Computed values

Formula & Method & Remark & log10 kf(200 °C) in s⁻¹ & log10 kf(300 °C) in s⁻¹ & log10 kf(400 °C) in s⁻¹ & log10 of the backward rate constant in site⁻¹ s⁻¹ at 300 °C and unit coverages \\
\hline
breakdown of Al(CH₃)₂ already adsorbed on molybdenum (321) into Al(CH₃)* and CH₃* & harmonic transition-state theory on rev-vdW-DF2 & this method missed its lab check on barriers & 12.5 & 12.6 & 12.7 & 7.5 \\
surface reaction cyclo[CH₂CH₂CH₂CH₂CH₂CH](ads) → cyclo[CH₂CH₂CH₂CH₂CHCH](ads) + H(ads) on Ru(101̄1) & harmonic transition-state theory on r2SCAN+rVV10//rev-vdW-DF2 & the same calculation in rev-vdW-DF2 missed its lab check on barriers & 11.1 & 11.5 & 11.8 & 4.9 \\